## the reaction Ti(cyclo[CCHCHCHCH])(CH3)2(Cp)* → Ti(CH3)2(Cp)* + cyclo[CCHCHCHCH]* on Si/Ti-terminated Ti5Si3(0001)
harmonic transition-state theory on rev-vdW-DF2 results
remark: this method missed its lab check on barriers; the program warned about an electronic state
log10 of the site-normalized backward rate constant in s⁻¹ at unit coverages, 300 °C: -15.5